First-principles data

The (10-10) surface plane of hexagonal Nd(OH)3 was studied in DFT-r2SCAN, where its surface energy equals 0.4 J m⁻².